First-principles data

Task: estimate the PBEsol+D3 result for Rb3Bi3Te2SSe3 (Cm).
Answer: calculated smallest valence-to-conduction band gap at the same k-point 1.052 eV

Q: What does DFT-HSE06 give for Mg2Cd4S3Se3 (P2/m)?
A: The calculated smallest valence-to-conduction band gap at the same k-point is 1.464 eV.

Task: estimate the DFT-HSE06 result for GaAs (P42/mnm) (+3.6% biaxial strain in the (001) plane).
Answer: calculated smallest valence-to-conduction band gap at the same k-point 0.756 eV, strain energy per atom 25.00 meV/atom and half-trace of the in-plane stress tensor (compression negative) 4.415 GPa
Measurements on unstrained GaAs (sphalerite, F-43m) find a band gap of 1.43 eV (at Γ).

Q: What does sX-LDA give for LiTiPdAl (F-43m)?
A: The calculated smallest valence-to-conduction band gap at the same k-point is 1.182 eV.